crystal & space group & theory & reflectivity (450 nm) [%] & reflectivity (550 nm) [%] & reflectivity (633 nm) [%] & reflectivity (650 nm) [%] \\
\hline
tetragonal Sc$_{2}$ZrSnB & P4/mmm & r2SCAN & 53 & 50 & 50 & 50 \\
tetragonal ScAgGa$_{2}$ & P4/mmm & r2SCAN & 56 & 58 & 58 & 58 \\
rhombohedral W$_{2}$Cr$_{3}$Fe & R-3m & r2SCAN & 59 & 61 & 62 & 62 \\
W3RuIr2 & P4/mmm & r2SCAN & 62 & 57 & 56 & 57 \\
monoclinic Ca$_{2}$LaNi$_{4}$In$_{2}$ & C2/m & r2SCAN & 53 & 55 & 57 & 56 \\
tetragonal Ca$_{2}$MgRh$_{4}$Ge$_{3}$ & P-4m2 & r2SCAN & 54 & 57 & 58 & 59 \\
tetragonal La$_{3}$Pd$_{2}$B$_{2}$N$_{3}$ & I4/mmm & r2SCAN & 26 & 21 & 25 & 27 \\
tetragonal Pd$_{5}$InSn & P4/mmm & r2SCAN & 58 & 65 & 69 & 69 \\
tetragonal Y$_{2}$RuAl & P4/mmm & r2SCAN & 51 & 49 & 53 & 54 \\
orthorhombic YAuGa & Imm2 & r2SCAN & 42 & 48 & 51 & 52 \\
orthorhombic TiWB$_{3}$ & Cmcm & r2SCAN & 51 & 54 & 55 & 55 \\
monoclinic Cu$_{6}$Au$_{2}$Ga & C2/m & r2SCAN & 60 & 68 & 73 & 75 \\
YIrP & I41md & r2SCAN & 45 & 47 & 48 & 49 \\
tetragonal CaCo$_{4}$Sn$_{2}$Ge$_{4}$ & I-42m & r2SCAN & 51 & 55 & 53 & 53 \\
orthorhombic HfGa$_{2}$Al$_{8}$ & Immm & r2SCAN & 68 & 69 & 68 & 69 \\
tetragonal FeRh$_{4}$PdGa$_{2}$ & P4/mmm & r2SCAN & 58 & 59 & 59 & 59 \\
In8Sn2Bi & C2/m & r2SCAN & 84 & 84 & 85 & 85 \\
Sr2Pd6InSi & C2/m & r2SCAN & 54 & 51 & 49 & 49 \\
Zr2RhGa3 & Cm & r2SCAN & 49 & 48 & 50 & 51 \\
tetragonal Ti$_{2}$In$_{5}$ & P4/mbm & r2SCAN & 51 & 53 & 56 & 56 \\
cubic YScZn$_{4}$ & F-43m & r2SCAN & 35 & 58 & 64 & 65 \\
triclinic Ag$_{5}$Al$_{3}$ & P-1 & r2SCAN & 71 & 72 & 73 & 72 \\
MgHfRhPd & F-43m & r2SCAN & 38 & 36 & 47 & 51 \\
GaN$_{4}$SrZr$_{2}$ & Cmcm & r2SCAN & 23 & 26 & 21 & 21 \\
V2CAs & P63/mmc & r2SCAN & 39 & 55 & 56 & 56 \\
monoclinic VP$_{2}$ & C2/m & r2SCAN & 49 & 47 & 46 & 46 \\
orthorhombic Ca$_{2}$Cu$_{3}$Ga$_{4}$ & Fmmm & r2SCAN & 63 & 66 & 72 & 73 \\
cubic Bi$_{2}$Fe$_{2}$O$_{7}$ & Fd-3m & r2SCAN+U & 33 & 29 & 27 & 25 \\
monoclinic Pd$_{4}$Pt$_{2}$In & C2/m & r2SCAN & 62 & 67 & 70 & 70 \\
CaLa4Mg2 & R-3m & r2SCAN & 63 & 68 & 68 & 68 \\
hexagonal Y$_{3}$PdGa$_{3}$Si$_{2}$ & P-62m & r2SCAN & 53 & 49 & 54 & 53 \\
Sr3NiC4 & C2/m & r2SCAN & 29 & 24 & 31 & 32 \\